dried a-SiO2 with strained, exposed Si atoms and 1.4 free OH groups per nm², intact adsorbed CF3COOH, surface coverage 0.69 nm⁻²; r2SCAN on r2SCAN+rVV10 geometries (remark: one small patch, and a learned potential made the glass; the surface is metastable, as it has a lower form; at best metastable, as a reacted form is lower); change in vacuum level on adsorption (after minus before): -0.72 eV